Computed values

Within optB88-vdW, Ta5Ru (Cmmm) is found to have a density of electronic states g(E) within roughly 0.2 eV on either side of the Fermi level of 0.805 states/eV per atom.
Within optB88-vdW, Hf2TiTe6 (P-3m1) (-2% biaxial strain in the (0001) plane) is found to have a density of electronic states g(E) within roughly 0.2 eV on either side of the Fermi level of 0.376 states/eV per atom.
Nb3AsN (Pm-3m) was studied in HSE06, where its density of electronic states g(E) within roughly 0.2 eV on either side of the Fermi level equals 0.304 states/eV per atom.
In2Al3N3P2 (R3m) (on the lattice of Ga2Al3N3P2) was studied in PBEsol, where its density of electronic states g(E) within roughly 0.2 eV on either side of the Fermi level equals 0.136 states/eV per atom.
Within HISS, Y2RuCo3 (R-3m) (on the lattice of Sc2RuCo3) is found to have a density of electronic states g(E) within roughly 0.2 eV on either side of the Fermi level of 0.415 states/eV per atom, a near-EF spin polarization of -42.89 % and a maximum site-projected spin moment of 1.838 μ_B.
Within HSEsol, MnPt5 (Cmmm) is found to have a density of electronic states g(E) within roughly 0.2 eV on either side of the Fermi level of 0.457 states/eV per atom, a near-EF spin polarization of 16.18 % and a maximum site-projected spin moment of 4.305 μ_B.
Within r2SCAN, YAuGa (P63mc) (on the lattice of YAuSi) is found to have a density of electronic states g(E) within roughly 0.2 eV on either side of the Fermi level of 0.551 states/eV per atom.
AlBNAs (Pmm2) was studied in PBEsol, where its density of electronic states g(E) within roughly 0.2 eV on either side of the Fermi level equals 0.200 states/eV per atom, its average vF equals 8.091 10⁵ m/s, its Hill-averaged shear modulus GH equals 64.19 GPa, its Hill Young's modulus EH equals 167.0 GPa, its ν (Hill average) equals 0.301 and its aggregate compressional wave velocity VP equals 7.205 km s⁻¹.
Within optB88-vdW, V2In (I4/mmm) (+3% uniaxial strain along [001]) is found to have a density of electronic states g(E) within roughly 0.2 eV on either side of the Fermi level of 0.729 states/eV per atom, an average vF of 3.471 10⁵ m/s, a strain energy of 6.098 meV per atom and a uniaxial stress (+ tensile, − compressive) of 4.071 GPa.
Ag5Sn (P-62m) was studied in optB86b-vdW, where its density of electronic states g(E) within roughly 0.2 eV on either side of the Fermi level equals 0.320 states/eV per atom.
CdPtNiZn (I-4m2) was studied in r2SCAN, where its density of electronic states g(E) within roughly 0.2 eV on either side of the Fermi level equals 0.327 states/eV per atom, its average vF equals 8.064 10⁵ m/s, its orientationally averaged unscreened plasma frequency equals 6.545 eV, its ab-plane unscreened plasma frequency equals 5.793 eV, its Drude plasma energy ħω_p along the c axis equals 7.835 eV and its product of resistivity and electron mean free path, averaged over directions equals 10.24 10⁻¹⁶ Ω m².
Within HSE12s+SOC, TiNb2CN2 (Amm2) is found to have a density of electronic states g(E) within roughly 0.2 eV on either side of the Fermi level of 0.590 states/eV per atom.
ZnSiAs2 (R3m) (+1% biaxial strain in the (11-20) plane) was studied in WC, where its density of electronic states g(E) within roughly 0.2 eV on either side of the Fermi level equals 0.150 states/eV per atom and its average vF equals 4.264 10⁵ m/s.
Within LDA, Pt (platinum) (I4/mmm) is found to have a density of electronic states g(E) within roughly 0.2 eV on either side of the Fermi level of 1.074 states/eV per atom and an average vF of 6.780 10⁵ m/s.
Within r2SCAN, Zr2RuSi2 (Immm) (+0.5% uniaxial strain along [001]) is found to have a density of electronic states g(E) within roughly 0.2 eV on either side of the Fermi level of 0.517 states/eV per atom, a strain energy of 0.380 meV per atom and a uniaxial stress (+ tensile, − compressive) of 1.420 GPa.
Within LAK, TiFeCoSi (F-43m) (+1.5% biaxial strain in the (001) plane, other dimensions held) (remark: doubtful) is found to have a density of electronic states g(E) within roughly 0.2 eV on either side of the Fermi level of 0.427 states/eV per atom, an average vF of 2.821 10⁵ m/s, a near-EF spin polarization of 88.57 %, a maximum site-projected spin moment of 0.902 μ_B, a strain energy of 7.160 meV per atom and an average in-plane stress (σxx + σyy)/2 (tensile > 0) of 6.402 GPa.